FeIr2Ru in I4/mmm by r2SCAN → Fermi-level density of states 0.87 per eV per atom
Au2BaGa3 in C2/m by r2SCAN → Fermi-level density of states 0.43 per eV per atom
Ba6MgSi2 in Immm by r2SCAN → Fermi-level density of states 0.34 per eV per atom
Bi2MnSc3Zr3 in P-62m by r2SCAN → Fermi-level density of states 0.94 per eV per atom
AgIr2O6 in P-31m by r2SCAN → Fermi-level density of states 0.45 per eV per atom
Y6Rh5Ir in Cmmm by r2SCAN → Fermi-level density of states 0.38 per eV per atom
Hf6RuSb2 in P-62m by r2SCAN → Fermi-level density of states 0.64 per eV per atom
AgBaS4Sn2 in Cmcm by r2SCAN+rVV10 → Fermi-level density of states 0.36 per eV per atom
PtRh4Sn3Sr2 in P-4m2 by r2SCAN → Fermi-level density of states 0.36 per eV per atom
CoGdGe in Pnma by r2SCAN → Fermi-level density of states 0.48 per eV per atom
ordered FrMg0.5Zn1.5F6 in R-3m by r2SCAN → Fermi-level density of states 0.27 per eV per atom
In3Rh in P42/mnm by r2SCAN → Fermi-level density of states 0.19 per eV per atom
GePd5Zr in P4/mmm by r2SCAN → Fermi-level density of states 0.25 per eV per atom
AgIrLa2 in P21/m by r2SCAN → Fermi-level density of states 0.66 per eV per atom
TiW in Cmmm by r2SCAN → Fermi-level density of states 1.13 per eV per atom
InMg2Sn2 in Cmmm by r2SCAN → Fermi-level density of states 0.39 per eV per atom
Ga5Mg4Pd2 in P2/m by r2SCAN → Fermi-level density of states 0.32 per eV per atom
B4Rh8Zn5 in Cmmm by r2SCAN → Fermi-level density of states 0.23 per eV per atom
PdSc6Zn5 in Cmmm by r2SCAN → Fermi-level density of states 0.67 per eV per atom
PdRh in R-3m by r2SCAN → Fermi-level density of states 1.75 per eV per atom
Ag5Ba2Ga4 in Fmmm by r2SCAN → Fermi-level density of states 0.53 per eV per atom
Zr2PdGa in Amm2 by r2SCAN → Fermi-level density of states 0.84 per eV per atom
AgIrTi4 in P4/mmm by r2SCAN → Fermi-level density of states 0.51 per eV per atom
AsVZr in Pnma by r2SCAN → Fermi-level density of states 0.26 per eV per atom